{"formula": "NaLuS₂", "sg": "R3̄m", "xc": "r2SCAN", "computed min. direct gap [eV]": 3.667}
{"formula": "LaRhGe", "sg": "P6̄m2", "case": "constrained to the LaNiGe lattice", "xc": "LDA", "density of states within about 0.2 eV of the Fermi energy [states/eV per atom]": 0.891, "Fermi-surface average of vF [10⁵ m/s]": 3.451}
{"formula": "Cu₂Ga₂Ge", "sg": "P3̄m1", "xc": "r2SCAN", "formation energy from the elements [eV/atom]": 0.10}
{"formula": "HfTi₂WN₄", "sg": "Pmm2", "xc": "PBEsol", "density of states within about 0.2 eV of the Fermi energy [states/eV per atom]": 0.408, "arithmetic mean of the Voigt and Reuss shear moduli [GPa]": 179.3, "Hill Young's modulus EH [GPa]": 452.5, "Poisson's ratio (Hill)": 0.262, "polycrystalline longitudinal elastic wave velocity vl [km/s]": 7.197, "shear sound speed (polycrystalline) [km/s]": 4.087}
{"formula": "YGa₄N₅", "sg": "I4/m", "xc": "PET-OMAD-S+D3(BJ) (machine-learned potential)", "compression modulus [GPa]": 188}
{"formula": "LaIn₂", "sg": "Imma", "xc": "r2SCAN", "room-temperature resistivity [μΩ·cm]": 87.8}
{"formula": "TaCr₂N", "sg": "Cmmm", "xc": "AM05", "average volume per atom [Å^3/atom]": 11.4}
{"formula": "rhombohedral BiAlO₃", "sg": "R3c", "case": "+2.4% (112̄0) biaxial strain, out-of-plane dimension fixed", "xc": "r2SCAN", "wavenumber of the lowest-lying optical phonon at the Brillouin zone centre (negative if imaginary) [cm-1]": 52.32, "average high-frequency dielectric constant": 5.171, "polarization-averaged long-wavelength refractive index": 2.274}